First-principles data

CO on Mo(321), in-plane cell area 1.11 nm²
functional: rev-vdW-DF2
remark: the surface itself rearranges; at best metastable in rev-vdW-DF2; a forced packing, past saturation; lies above a mixture of thinner and denser layers in rev-vdW-DF2
work function (18.9 per nm²): 6.37 eV
mean Bader charge per adsorbate (18.9 per nm²): -0.48 e

WSi2N4 (monolayer, freestanding) with Si in place of one inner N atom
functional: rev-vdW-DF2
most stable charge with Fermi level in mid gap: -1 e

the reaction SiH2* → SiH* + H* on Co/Si-terminated CoSi(100) precovered with 12.8 Si per nm², 1.17 nm² cell
functional: harmonic transition-state theory on r2SCAN+rVV10//rev-vdW-DF2
remark: the same calculation in rev-vdW-DF2 missed its lab check on clean surfaces' barriers; the surface itself rearranges; the slab's lower magnetic state isn't used
log10 of the forward rate constant in s⁻¹ (200 °C): 1.9
log10 of the forward rate constant in s⁻¹ (300 °C): 3.8
log10 of the forward rate constant in s⁻¹ (400 °C): 5.2

first intermediate in the aqueous cleavage of the Si-Si bond of SiH2(OH)-SiH2CH3 (a cluster model of carbon-doped silicon) by F⁻, 3 further explicit waters, etchant at 1 mol/L, associative path; at this point: adduct
functional: ωB97M-V/SMD//B3LYP-D4
Si-Si Wiberg bond order (bond to the leaving group): 0.94
intrinsic atomic orbital charge on the central Si: 0.89 e
intrinsic atomic orbital charge on the leaving Si: 0.54 e
Si-F Wiberg bond order (new bond): 0.33